Computed values

When a neutral F interstitial in RbNaH2O2 (Pm) (under +1% of biaxial strain in the (001) plane (on the ordered crystal's own axes), 36-atom cell, from the pure elements) is calculated with PBE, the formation energy is -2.04 eV.
We ran MACE-MPA-0 (machine-learned potential) on a neutral As vacancy (V_As) in orthorhombic AsAuCa2 (Immm) (32-atom supercell, -3% in-plane biaxial strain, (110)-oriented in the ordered crystal's frame, pure-element reservoirs) and found that its formation energy is 2.19 eV.
When a neutral native Ga interstitial (Ga_i) in trigonal ordered GaTe0.25Se0.75 (P3m1) (32-atom cell, chemical potentials of the pure elements) is calculated with PBE+D3(BJ) (remark: doubtful: the cells may differ in a second way, such as a distortion that only some of them made, so their differences needn't come from the stated change), the formation energy is 1.38 eV.
When a neutral Te-on-Mo antisite (next to 5 Se and 1 Te) in WMoTeSe3 (Cm) (24-atom cell, from the pure elements) is calculated with rVV10, the formation energy is 4.66 eV.
When a neutral Pb vacancy (V_Pb) in cubic CdNa2Pb (F-43m) (32-atom cell, chemical potentials of the pure elements) is calculated with PBEsol, the formation energy is 1.07 eV.
We ran PET-OMat-S (machine-learned potential) on a neutral In vacancy (V_In) in CuPt-ordered In0.5Ga0.5Sb (28-atom cell, chemical potentials of the pure elements) and found that its formation energy is 1.83 eV.
When neutral antisite W on the Mo sublattice (W_Mo) in hexagonal C3MoW2 (P-6m2) (24-atom cell, chemical potentials of the pure elements) is calculated with PBE, the formation energy is -0.03 eV.
When a neutral Ti vacancy (V_Ti) in orthorhombic TiW2 (Cmmm) (tungsten-rich, 36 atoms/cell) is calculated with r²SCAN (remark: doubtful: it includes the strain energy of another functional's geometry), the formation energy is 3.80 eV.